{"compound": "α-cristobalite SiO₂(101) surface with 4.9 single silanol groups per nm²", "system": "gain peak (mostly the C-C stretch of CH bonded to two C and Hf; the higher in wavenumber of 2 such) in the infrared difference spectrum (after less before, reacting groups only, field normal to the surface, 20 cm-1 line width) of the step O-H* + HfCp2Cl2 → O-Hf(C5H5)2Cl* + HCl, 1.6 nm² per periodic cell", "method": "r²SCAN+rVV10", "remark": "such values missed their lab check in r2SCAN+rVV10; the product may have lower forms", "harmonic vibrational frequency [cm^-1]": 1394}